Simulation summary

ωB97M-V//ωB97X-D3(BJ) run on gas-phase oxidative addition Ir(hfac)(CO)2 + CH3OH -> IrH(CH3O)(hfac)(CO)2 (hfac = hexafluoroacetylacetonate), hfac: hexafluoroacetylacetonate (remark: this method missed its lab check on activation energies) finished: enthalpy of the singlet transition state relative to the separated reactants at 298 K = 154.0 kJ mol⁻¹
DFT-PBEsol run on polar orthorhombic (Pca21) HfO2 with La on 6.25% of the cation sites and compensating vacancies on 1.56% of the O sites, (001) film at +2% biaxial strain, one quasi-random Hf30La2O63 cell, lowest unconstrained path found for polarization reversal in 32 formula units (remark: not checked against measurements) finished: energy barrier for polarization reversal = 33.1 meV per formula unit
RPBE run on a single Zn adatom on Cu(111), unreacted with the surface (remark: the same calculation in r2SCAN+rVV10 missed its lab check) finished: energy released on adsorbing a free atom from vacuum (positive if exothermic) = 0.73 eV
r²SCAN+rVV10 run on amorphous phase of GeO2, one NH3 molecule, static geometry at the minimum-energy site of one simulation cell, centre 2.45 Å from the closest atom of the guest-free glass, closest contact H···O = 1.96 Å (remark: a learned potential made the glass) finished: 7th highest harmonic frequency of the guest (host atoms fixed) = 830 cm⁻¹, 8th highest harmonic frequency of the guest (host atoms fixed) = 810 cm⁻¹, 9th highest harmonic frequency of the guest (host atoms fixed) = 400 cm⁻¹, 10th highest harmonic frequency of the guest (host atoms fixed) = 280 cm⁻¹, 11th highest harmonic frequency of the guest (host atoms fixed) = 220 cm⁻¹, 12th highest harmonic frequency of the guest (host atoms fixed) = 200 cm⁻¹
HSE06 on r²SCAN geometries run on amorphous In-Zn oxide (In:Zn = 1:3), O atom (bonded to 1 In and 3 Zn; 2.80 Å from the defect) at interstitial H (charge +1; as a hydroxyl; nearest metals Zn at 2.3 Å, Zn at 2.4 Å, In at 2.7 Å, Zn at 2.9 Å and Zn at 3.2 Å) (remark: such values missed their lab check; a learned potential made the glass; includes a lasting rearrangement of the glass) finished: electric quadrupole coupling constant C_Q of the O-17 nucleus = 2.59 MHz
PBEsol on HSE06 geometries run on beta-gallium oxide, C interstitial defect (C_{i}), charge +1, spin 1/2, about C1 symmetry, nucleus: O with 1 C at 1.40 Å and 2 Ga at 1.93 to 2.10 Å, 1.4 Å from the atom with the most spin (remark: this charge is never the stable one) finished: isotropic ¹⁷O HFCC = -10.4 MHz, anisotropic part b of the ¹⁷O hyperfine interaction (A∥ = a_iso + 2b) = -13.8 MHz, ∫(ρ↑ − ρ↓) dV over the atom's Voronoi cell = 0.083 electrons
hybrid DFT (HSE06) run on corundum (alumina), Ge–vacancy complex (Ge_{Al}–Va_{O}), net magnetization 1 μB (q = -2), 0 μB (q = -3) (remark: the same atoms are lower as another defect; such barriers missed their lab check, and real ones can be far lower) finished: classical activation energy for electron capture at charge -2, from the CC diagram = 0.01 eV, non-radiative electron-capture barrier by Marcus theory, starting from charge state -2 = 0.01 eV
hybrid DFT (HSE06) run on rutile (titanium dioxide), Mo replacing Ti (Mo_{Ti}), net magnetization 0 μB (q = +2), 1 μB (q = +1) (remark: depends on the cell's size) finished: mass-weighted atomic displacement between the relaxed +2 and +1 charge states = 2.87 amu^½ Å, maximum ionic displacement between the +2 and +1 charge states = 0.15 Å
rev-vdW-DF2 run on CH3 adsorbed on Si-terminated NiSi2(111) precovered with 3.5 CH3 per nm², A = 1.15 nm² (remark: this method missed its lab check on clean surfaces) finished: energy of adsorption (negative = exothermic) = -2.52 eV, adsorption energy difference from the bare surface (positive if weaker) = 0.19 eV
DFT (r2SCAN) run on a-Ga-Zn-O (cation ratio Ga:Zn = 1:1), Ga atom (with a share of the trapped electrons; neighbours O at 1.88, 1.90 and 1.91 Å; nearest metal Ga at 2.41 Å; 4.21 Å from the defect) at interstitial H (charge -1; as a hydroxyl; nearest metals Zn at 2.2 Å, Zn at 2.5 Å, Ga at 2.7 Å, Ga at 2.8 Å and Ga at 3.0 Å) (remark: not checked against measurements; a learned potential made the glass; metals trap two of the electrons; without the cell's charged background, about 0.2 eV higher per unit of positive charge; with the core hole its sign may differ) finished: initial-state Ga 1s core-level binding energy shift relative to the Ga average in the defect-free film = -0.36 eV, initial-state Ga 1s core-level binding energy shift relative to the same atom in the defect-free structure = -0.15 eV
DD-PBE0 on HSE06 geometries run on diamond cubic silicon, Pt–S complex (Pt_{Si}–S_{Si}), q = +1, S = 1/2, approximately C1 symmetry finished: summed spin population Σρ(Pt) = 0.22 electrons, summed spin population Σρ(S) = 0.02 electrons, summed spin population Σρ(Si) = 0.75 electrons
hybrid DFT (HSE06) run on CuAu-I ordered In0.5Ga0.5As (P-4m2, No. 115), Os replacing Ga (Os_{Ga}), ordered alloy, lowest-energy configuration for each charge state (remark: not checked against measurements) finished: lowest principal value of the elastic dipole tensor for q = +1, EF = E_VBM (positive = expansive) = -2.5 eV, P2 (principal elastic dipole components ordered P1 ≤ P2 ≤ P3, positive = expansive), q = +1, EF = E_VBM = -0.2 eV, P_max(q = +1, EF = E_VBM), largest eigenvalue of the elastic dipole tensor (positive = expansion) = -0.2 eV
DFT (r2SCAN) run on a-InGaZnO (In:Ga:Zn = 1:1:2), O atom (neighbours Ga at 1.82 Å (which has 3 O), Zn at 1.87 Å (4 O), Zn at 1.95 Å (4 O); 3.23 Å from the defect) at an O vacancy with one H 3.4 Å away (charge 0; as H on metal; the missing O was bonded to 1 Ga and 3 Zn; the metals nearest to the vacant site are Zn at 1.8 Å, Ga at 1.8 Å, Zn at 2.9 Å, Zn at 3.4 Å and Zn at 3.4 Å) (remark: not checked against measurements; a learned potential made the glass; this form is never the stable one in HSE06) finished: isotropic component of the ¹⁷O hyperfine tensor = -46.6 MHz, ¹⁷O hyperfine principal value (smallest in magnitude) = -28.0 MHz, ¹⁷O HFC tensor principal value of intermediate magnitude = -28.8 MHz, largest-magnitude principal component of the oxygen-17 hyperfine interaction = -83.1 MHz
r²SCAN+rVV10 run on isolated In adatom on an unsupported GaSe monolayer finished: thermodynamically stable charge state with the Fermi level at mid-gap = 1 e
r²SCAN ΔSCF on r²SCAN+rVV10 geometries run on adsorbate-free Co(0001), C atom (bonded to 2 O and C, and to Co of the surface) of intact adsorbed CF3COOH, adsorption density 1.19 nm⁻² (remark: not checked against measurements) finished: vacuum-referenced C 1s binding-energy shift (work function of the adsorbate-free surface added) vs. gas-phase CF3COOH (C bonded to 2 O and C) = -5.05 eV, ΔBE_initial(C 1s) vs C bonded to 2 O and C in gas-phase CF3COOH (adsorbate-free surface WF added) = -0.67 eV, final-state part of ΔBE(C 1s) vs. C bonded to 2 O and C in CF3COOH(g) (work function Φ of the adsorbate-free surface added) = -4.38 eV
PBE0-D3(BJ)//ωB97X-D3(BJ) run on the gas-phase dissociative ionization e⁻ + NbCl4(OSiMe3) → NbCl3(OSiMe3) + Cl⁺ + 2 e⁻ (remark: not checked against measurements) finished: 0 K thermochemical threshold energy = 16.18 eV
DFT (r2SCAN) run on a-Ga-Zn-O (cation ratio Ga:Zn = 1:5), Zn atom (bonded to 4 O; 3.91 Å from the defect) at an O vacancy (charge +2; the missing O was bonded to 4 Zn; nearest metals Zn at 2.1 Å, Zn at 2.6 Å, Zn at 2.7 Å, Zn at 2.8 Å and Zn at 3.4 Å) (remark: not checked against measurements; a learned potential made the glass; without the cell's charged background, about 0.2 eV higher per unit of positive charge; with the core hole its sign may differ) finished: initial-state Zn 1s core-level binding energy shift relative to the Zn average in the defect-free film = -0.04 eV, initial-state Zn 1s core-level binding energy shift relative to the same atom in the defect-free structure = 0.07 eV
binary-encounter-Bethe (BEB) theory on G0W0 levels//ωB97X-D3(BJ) run on gaseous TiCl3(OPh), name: trichloro(phenoxo)titanium (remark: not checked against measurements) finished: peak value of the total electron ionisation cross-section Q_ion = 28.3 Å², electron energy at the peak of the ionisation cross section = 74 eV
r²SCAN+rVV10 run on Ce:ZrO2 in the antipolar Pbca phase, 6.25 cation% Ce, film constrained in plane to the (001) net of the polar phase, biaxially strained by +3%, own lowest-energy orientation, alloy modeled by one Zr30Ce2O64 SQS (remark: not checked against measurements) finished: calculated band gap (counting any defect levels) = 2.4 eV
r²SCAN ΔSCF run on Mo(110)–amorphous SiO2–Mo(110) junction with O added at an areal density of 1.8 nm⁻², Si atom (bonded to 4 O at 1.57 to 1.67 Å; 3.0 Å from the defect's centre; 4.5 Å into the amorphous SiO2 from the electrode's outer plane) at Mg on Si's site (3.2 Å into the amorphous SiO2 from the electrode's outer plane) in a stack (remark: atoms' shifts narrowly missed their lab check; one small model of the interface; the stack has a lower, rebuilt form; includes a wider rearrangement of the stack; the oxide's binding energies are probably too high) finished: Si 2p core-electron binding energy (CEBE) from the Fermi level, with one-line calibration to experiment = 103.15 eV
DD-r²SCAN run on ferroelectric orthorhombic hafnium oxide, Al–Ti complex (Al_{Hf}–Ti_{Hf}), lowest-energy configuration for each charge state (remark: the pair may not be bound; not checked against measurements) finished: (3-/2-) level relative to the valence band maximum = 5.67 eV, linear pressure coefficient of ε(-2/-3) − E_VBM = 26 meV/GPa, rate of change with pressure of EC − ET for the (-2/-3) level = -14 meV/GPa
ωB97X-D3(BJ) run on transition state of the gas-phase abstraction Ru(cod)(CO)3 + H → Ru(cyclo[CH2CH2CHCHCH2CHCHCH])(CO)3 + H2, doublet path; cod: 1,5-cyclooctadiene finished: magnitude of ν_imag = 1314 cm⁻¹, net Hirshfeld charge on the first reactant moiety = 0.05 e, summed atomic spin populations Σρ_spin of the reactant 1 fragment = 0.50
LAK with a full core hole on r²SCAN geometries run on a-Ga-Zn-O (cation ratio Ga:Zn = 5:1), O atom (neighbours Ga at 1.81 Å (which has 4 O), Ga at 1.96 Å (5 O), Ga at 2.00 Å (5 O)), quenched structure 6, no defects, broadening of 1 eV, energy axis shifted so the ZnO peak matches experiment (remark: such values missed their lab check; a learned potential made the glass) finished: O K-edge onset energy (σ = 0.25 Mb) = 532.75 eV, normalized first moment of the O K-edge XAS spectrum over 528–548 eV = 538.87 eV, O K-edge XANES peak energy (peak 1 of 3) = 534.5 eV, energy position of oxygen K-edge XANES peak 2 of 3 = 540.6 eV, photon energy at the 3rd of 3 O K-edge absorption maxima = 544.3 eV
G0W0@ωB97X-D3(BJ)//ωB97X-D3(BJ) run on gaseous ZrCl2Br2, name: dibromodichlorozirconium (remark: not checked against measurements) finished: IE of occupied level 1, numbered from the top with degenerate levels merged = 11.3 eV, IE of occupied level 2, numbered from the top with degenerate levels merged = 11.5 eV, IE of occupied level 3, numbered from the top with degenerate levels merged = 11.9 eV, IE of occupied level 4, numbered from the top with degenerate levels merged = 12.3 eV, IE of occupied level 5, numbered from the top with degenerate levels merged = 12.3 eV, IE of occupied level 6, numbered from the top with degenerate levels merged = 12.7 eV